First-principles data

Within RPBE on rescaled r2SCAN geometries, H_i migration in molybdenum nitride (MoN) (space group Pnma) (remark: not checked against measurements) is found to have a migration barrier for diffusion within the (100) plane (without zero-point energy) of 0.69 eV and a migration barrier for diffusion within the (100) plane (with zero-point energy from r2SCAN) of 0.73 eV.